{"formula": "ordered AlSe0.5S0.5", "case": "sheet", "xc": "PBEsol", "calculated smallest direct gap [eV]": 2.620}
{"formula": "Fe3AlInSi3", "sg": "P-1, #2", "case": "+2% equibiaxial strain in (001)", "xc": "evGW0@r²SCAN", "remark": "doubtful", "calculated smallest direct gap [eV]": 0.803}